Crystal & Case & Method & Remark & O K-edge onset energy (σ = 0.25 Mb) [eV] & Centroid energy of the O K-edge absorption spectrum between 528 and 548 eV [eV] & Energy of the 1st of 3 peaks in the oxygen K-edge X-ray absorption spectrum [eV] & O K-edge XAS peak position (peak 2 of 3) [eV] & Energy of the 3rd of 3 peaks in the O K-edge XAS spectrum [eV] \\
\hline
amorphous InGaZnO₄ generated with a cooling rate of 3 K/ps & O atom (neighbours Ga at 1.83 Å (which has 4 O), In at 2.05 Å (5 O), In at 2.23 Å (6 O)), defect-free, quenched sample 5, 1 eV broadening, energy scale calibrated to ZnO's measured peak & LAK with a full core hole on r2SCAN geometries & such values missed their lab check; a learned potential made the glass & 531.57 & 538.41 & 533.8 & 536.4 & 541.0 \\
amorphous In-Ga-Zn oxide (In:Ga:Zn = 1:3:6) & O atom (neighbours Ga at 1.83 Å (which has 4 O), Zn at 2.03 Å (4 O), In at 2.10 Å (6 O)), defect-free, quenched sample 7, 1 eV broadening, energy scale calibrated to ZnO's measured peak & r2SCAN with half a core hole & such values missed their lab check; a learned potential made the glass & 532.14 & 538.64 & 534.6 & 537.8 & 545.2 \\